[DFT-LDA] Cs6O2ICl(11-20) in P-6m2, slab thickness = 8.1 Å: calculated E_g (direct) = 1.148 eV
[GGA-PBEsol] Ti3Nb3Al2C4 in P3m1, N_C (site 2 of 4), with 25% nitrogen: mean density of states in a window of roughly ±0.4 eV centred on E_F = 0.302 states/eV per atom
[mBJ] BeZn3S4 in P3m1, Cl_S (site 2 of 4), 1-in-16 replacement: calculated HOMO-LUMO gap = 0.000 eV
[GFN1-xTB (tight binding)] Chevrel-phase Mo6InSe8 in R-3: mean density of states in a window of roughly ±0.4 eV centred on E_F = 0.751 states/eV per atom
[r2SCAN meta-GGA] CdSnSb2(11-20) in R3m, slab thickness = 9.3 Å (remark: doubtful: it includes the strain energy of another functional's geometry): surface energy per unit area = 0.4 J m-2
[HSE06 hybrid DFT] CdBe4S3Se2 in R3m, (11-20) surface, 5.4 Å film: ionization potential = 6.7 eV
[MACE-MPA-0 (machine-learned potential)] hexagonal MoP(11-20), slab thickness = 9.7 Å: surface energy per unit area = 2.2 J m-2
[GGA-PBEsol] TaAs in P-6m2: volume = 17 Å³ per atom
[GGA-PBE] MgCuAl2, (001) film, about 14 Å thick, with Cd for the outermost Al: mean density of states in a window of roughly ±0.2 eV centred on E_F = 0.401 states/eV per atom
[MACE-MPA-0 (machine-learned potential)] Sc3P2 in P4/m: E_form = -1.2 eV atom⁻¹
[GGA-PBE] Li2MgMn3O8 in R-3m, neutral V_Li, 56-atom cell, μ_i = μ_i(pure element): energy of formation = 4.6 eV
[PW91] karrooite (MgTi2O5), (001) face, slab thickness = 15.0 Å: calculated E_g (direct) = 2.605 eV; vs expt.: bulk MgTi2O5 (Cmcm): band gap = 3.6 eV (298 K)
[GGA-PBE] Al2BAs3(11-20) in P3m1, slab thickness = 7.6 Å: calculated E_gap = 0.8 eV
[GGA-PBEsol] vacancy-ordered double perovskite Cs2HfCl6(111), slab thickness = 17.9 Å: average nearest-neighbor distance ⟨d_NN⟩ = 2.704 angstrom, slab thickness between the outermost nuclei = 14.84 angstrom, closest atom–atom distance = 2.436 angstrom
[PET-OMat-S (machine-learned potential)] HfTa2NbC4 in C2/m, neutral Hf vacancy, 32-atom cell, from the pure elements: energy of formation = 5.1 eV
[PBE+D3(BJ)] In3Se2S in Cm: volume = 28 Å³ per atom